1. ordered Hf0.5Zr0.5CuSi2 (space group P4mm), biaxially strained by +2% in the (001) plane: PET-OMat-S (machine-learned potential) energy relative to the unstrained cell 9.886 meV/atom, mean in-plane stress, positive in tension 4.972 GPa
2. CoNi3Ge2Si2 (space group Pm), +2.4% biaxial strain in the (001) plane: SevenNet-0 (machine-learned potential) energy relative to the unstrained cell 6.176 meV/atom, mean in-plane stress, positive in tension 3.128 GPa
3. ordered Al0.75In0.25P (space group P-43m), biaxially strained by +1% in the (001) plane: SevenNet-l3i5 (machine-learned potential) energy relative to the unstrained cell 1.451 meV/atom, mean in-plane stress, positive in tension 1.040 GPa
4. ordered Ge0.5Si0.5O2 (space group Cmmm), biaxially strained by +1.5% in the (001) plane: PET-OMAD-S+D3(BJ) (machine-learned potential) energy relative to the unstrained cell 5.322 meV/atom, mean in-plane stress, positive in tension 6.394 GPa
5. InNaSe2 (space group R-3m), +2.4% strain along [1-100], no Poisson relaxation: PBEsol energy relative to the unstrained cell 3.353 meV/atom, uniaxial stress, positive in tension 1.940 GPa
6. cubic AlLaO3 (space group Pm-3m), uniaxial strain ε = -1.5% along [111]: SevenNet-l3i5 (machine-learned potential) energy relative to the unstrained cell 2.711 meV/atom, uniaxial stress, positive in tension -5.254 GPa
7. Co2RhTa (space group P4/mmm), biaxially strained by +1.5% in the (100) plane: PET-OMat-S (machine-learned potential) energy relative to the unstrained cell 5.860 meV/atom, mean in-plane stress, positive in tension 4.635 GPa
8. ordered PbSnTe0.5S0.5Se (space group P4/mmm), biaxially strained by -0.75% in the (100) plane: PET-OMat-S (machine-learned potential) energy relative to the unstrained cell 0.790 meV/atom, mean in-plane stress, positive in tension -0.590 GPa
9. hexagonal GaN, biaxially strained by +2.4% in the (10-10) plane: GFN1-xTB (tight binding) energy relative to the unstrained cell 8.926 meV/atom, mean in-plane stress, positive in tension 4.440 GPa
10. NaCl-type ZrAs, (001) in-plane biaxial strain of +1.5%, no out-of-plane cell relaxation: PET-OMAD-S (machine-learned potential) energy relative to the unstrained cell 8.633 meV/atom, mean in-plane stress, positive in tension 4.459 GPa
11. PtSn3Se8 (space group P-3m1), biaxially strained by +1% in the (0001) plane: rev-vdW-DF2 energy relative to the unstrained cell 1.710 meV/atom, mean in-plane stress, positive in tension 1.109 GPa
12. K2MgH4 (space group I4/mmm), +3.6% biaxial strain in the (001) plane: PBEsol energy relative to the unstrained cell 6.527 meV/atom, mean in-plane stress, positive in tension 1.768 GPa
13. GeSi2O6 (space group C222), biaxially strained by +2% in the (100) plane: PET-OMat-S (machine-learned potential) energy relative to the unstrained cell 6.251 meV/atom, mean in-plane stress, positive in tension 3.380 GPa
14. TiBaO3 (space group Amm2), (100) in-plane biaxial strain of +2.4%, no out-of-plane cell relaxation: PBE energy relative to the unstrained cell 7.162 meV/atom, mean in-plane stress, positive in tension 3.421 GPa
15. Ga2YLaO6 (space group R32), uniaxial strain ε = +1% along [0001]: PBEsol energy relative to the unstrained cell 0.784 meV/atom, uniaxial stress, positive in tension 2.433 GPa
16. TaAlSr2O6 (space group P4/mmm), biaxially strained by -0.75% in the (110) plane: PET-OMat-S (machine-learned potential) energy relative to the unstrained cell 1.459 meV/atom, mean in-plane stress, positive in tension -2.539 GPa
17. WTiBi2O8 (space group C2), uniaxial strain ε = +1.2% along [010]: PET-OMat-S+D3(BJ) (machine-learned potential) energy relative to the unstrained cell 0.747 meV/atom, uniaxial stress, positive in tension 1.502 GPa
18. cubic perovskite CaCsCl3, biaxially strained by -3% in the (110) plane: LDA energy relative to the unstrained cell 10.81 meV/atom, mean in-plane stress, positive in tension -2.110 GPa
19. alpha-berlinite AlPO4, uniaxial strain ε = -3% along [11-20]: PBEsol energy relative to the unstrained cell 2.382 meV/atom, uniaxial stress, positive in tension -1.586 GPa
20. Al3P2As (space group P3m1), biaxially strained by +1.5% in the (10-10) plane: PBEsol energy relative to the unstrained cell 4.571 meV/atom, mean in-plane stress, positive in tension 2.314 GPa
21. IrFe (space group R-3m), biaxially strained by +1.5% in the (0001) plane: PET-OMat-S (machine-learned potential) energy relative to the unstrained cell -1.456 meV/atom, mean in-plane stress, positive in tension -0.458 GPa
22. Zn4SnSiO8 (space group I-4), -1.5% biaxial strain in the (110) plane: rigid-ion Morse (force field) energy relative to the unstrained cell 3.116 meV/atom, mean in-plane stress, positive in tension -2.681 GPa
23. Fe2Mn (space group Fmmm), biaxially strained by -3% in the (001) plane: PBEsol (remark: doubtful) energy relative to the unstrained cell 32.35 meV/atom
24. Al8C3Si3 (space group Cm), +2% biaxial strain in the (001) plane: PBE (remark: doubtful) energy relative to the unstrained cell 7.320 meV/atom
25. InGa2AlO6 (space group Cm), +1.5% biaxial strain in the (001) plane: PBEsol energy relative to the unstrained cell 4.566 meV/atom, mean in-plane stress, positive in tension 4.556 GPa
26. AlGaInSb3 (space group Imm2), biaxially strained by +2% in the (100) plane: PET-OMat-S (machine-learned potential) energy relative to the unstrained cell 6.679 meV/atom, mean in-plane stress, positive in tension 1.641 GPa
27. Re2PbO6 (space group R-3m), uniaxial strain ε = -2.4% along [0001]: PET-MAD-S 1.6 (machine-learned potential) energy relative to the unstrained cell 9.343 meV/atom, uniaxial stress, positive in tension -9.673 GPa
28. YbCa (space group Pmmn), uniaxial strain ε = -1.5% along [100]: PET-OMat-S (machine-learned potential) (remark: doubtful: it relaxed to a cell whose proportions differ from the given one's by over 8%) energy relative to the unstrained cell 0.723 meV/atom, uniaxial stress, positive in tension -0.493 GPa
29. ordered Ta0.5Nb0.5P (space group Cm), biaxially strained by +0.8% in the (010) plane: PET-OMat-S (machine-learned potential) energy relative to the unstrained cell 1.989 meV/atom, mean in-plane stress, positive in tension 2.415 GPa
30. ordered GeS0.2Se0.4Te0.4 (space group Cm), biaxially strained by -4.5% in the (001) plane: PET-OMAD-S (machine-learned potential) energy relative to the unstrained cell 15.21 meV/atom, mean in-plane stress, positive in tension -1.837 GPa
31. MoSe2, sheet, +1% in-plane uniaxial strain perpendicular to the shortest lattice vector: GFN1-xTB (tight binding) energy relative to the unstrained cell 0.741 meV/atom, uniaxial stress, positive in tension 0.715 N/m
32. ordered Hf0.4Ti0.6N (space group C2/m), uniaxial strain ε = +2.25% along [001]: PET-OMat-S (machine-learned potential) energy relative to the unstrained cell 5.230 meV/atom, uniaxial stress, positive in tension 7.068 GPa